| formula | case | method | remark | out-of-plane IR intensity per cell [km/mol] |
|---|---|---|---|---|
| bare buckled-dimer Ge(100)-p(2×2) surface | band of the antisymmetric C-H stretch of CH3 bonded to Si (6 modes per cell) at the reacting site after the step SiMe3(NMe2) → SiMe3* + NMe2*, 1.3 nm² supercell | PBEsol | not checked against measurements; the product may have lower forms | 6.3 |